r²SCAN+rVV10 run on amorphous SiO2 with 4.1 OH per nm², MoO2Cl2 adsorbed on a full inhibitor layer of pyridine (bound by pyridine → pyridine*; 2.1 per nm²), less one molecule per cell,, 1.45 nm² cell (remark: one patch of a glass that a learned potential made; the slab has a lower form) finished: closest approach of the molecule's O to any surface H atom = 1.76 angstrom, shortest Mo–N distance between the molecule and an inhibitor (Mo in the molecule, N in the inhibitor) = 2.27 angstrom, h(Mo) of the precursor above the uppermost heavy atom of the unperturbed layer = -1.1 angstrom, net Bader charge on the adsorbed molecule = -0.16 e
r²SCAN+rVV10 run on AlN(0001) slab in which three of every four top aluminum atoms carry NH2 and the fourth carries NH3, butanal adsorbed, A = 1.00 nm² per cell (remark: a lower, reacted state exists; the polar slab has an unscreened field) finished: closest approach of the molecule's O to any surface H atom = 2.34 angstrom, net Bader charge on the adsorbed molecule = -0.02 e
r²SCAN+rVV10 run on β-Si3N4(0001) with 6.0 OH and 6.0 NH per nm², Mo(CO)6 adsorbed, 1.50 nm² cell (remark: the slab has a lower form) finished: closest approach of the molecule's O to any surface H atom = 2.43 angstrom, net Bader charge on the adsorbed molecule = -0.01 e
r²SCAN+rVV10 run on disordered RuO2/Ru(0001) with 3.8 OH nm⁻², a stand-in for ruthenium's native oxide, tricarbonyl(trimethylenemethane)ruthenium adsorbed on a full inhibitor layer of bis(dimethylamino)dimethylsilane (bound by SiMe2(NMe2)2 + H* → SiC4H12N* + C2H7N; 1.9 per nm²), less one molecule per cell,, A = 1.57 nm² per cell (remark: one patch of a glass that a learned potential made) finished: closest approach of the molecule's O to any surface H atom = 2.22 angstrom, h(Ru) of the precursor above the uppermost heavy atom of the unperturbed layer = 0.7 angstrom, net Bader charge on the adsorbed molecule = -0.01 e
r²SCAN+rVV10 run on non-crystalline TiO2 with 4.1 surface OH groups per square nanometer, tris(acetylacetonato)ruthenium adsorbed, A = 1.46 nm² per cell (remark: a lower, reacted state exists; one patch of a glass that a learned potential made) finished: closest approach of the molecule's O to any surface H atom = 1.70 angstrom, net Bader charge on the adsorbed molecule = 0.07 e
r²SCAN+rVV10 run on TiN(111), with a full layer of O in the places of the next N, and H on one O in three, Mo(CO)6 adsorbed, 0.93 nm² cell finished: closest approach of the molecule's O to any surface H atom = 1.97 angstrom, net Bader charge on the adsorbed molecule = 0.01 e
r²SCAN+rVV10 run on amorphous MoO3 surface bearing 4.1 OH groups per square nanometer, a model of the native oxide on Mo metal, butylphosphonic acid adsorbed, A = 1.46 nm² per cell (remark: one patch of a glass that a learned potential made) finished: closest approach of the molecule's O to any surface H atom = 1.52 angstrom, closest approach of the molecule's H to any surface O atom = 1.87 angstrom, net Bader charge on the adsorbed molecule = 0.09 e
r²SCAN+rVV10 run on Cu2O(100) surface bearing 5.6 bridging OH groups per nm², representing the native oxide of copper, acetylacetone (enol) adsorbed, A = 1.43 nm² per cell finished: closest approach of the molecule's O to any surface H atom = 1.80 angstrom, net Bader charge on the adsorbed molecule = 0.01 e